Computed values

Mg2ZrIn3 (space group Cmmm) | r²SCAN | bulk modulus B: 69 GPa
Sc5ZnIn4 (space group P4/mmm, No. 123) | r²SCAN | bulk modulus B: 74 GPa